First-principles data

optB88-vdW predicts that Ba3Ag2Bi4 (space group No. 12) (remark: doubtful: it includes the strain energy of another functional's geometry) has an energy of formation of -0.58 eV per atom.

LAK predicts that Sb4GaAs5 (space group No. 82) (remark: doubtful: it includes the strain energy of another functional's geometry) has an energy of formation of 0.12 eV per atom.

HSE06 gives Ag2ZnSiTe4 (space group I-4) an energy of formation of -0.29 eV per atom.

LDA gives Ba2In7Sn (space group P-4m2) (remark: doubtful: it includes the strain energy of another functional's geometry) an energy of formation of -0.45 eV per atom.

r²SCAN gives ordered Ge2.5Si1.5C3 (space group No. 8) an energy of formation of 0.44 eV per atom.

PBEsol gives MnFePd2 (space group No. 139) (remark: not the ground state; doubtful: it relaxed to a cell whose proportions differ from the given one's by over 8%) an energy of formation of -0.01 eV per atom.

PBEsol gives Sn2GeSi (space group P-6m2) an energy of formation of 0.08 eV per atom.

TM predicts that Sn3Mo2SSe9 (space group No. 156) (remark: doubtful: it includes the strain energy of another functional's geometry) has an energy of formation of -0.38 eV per atom.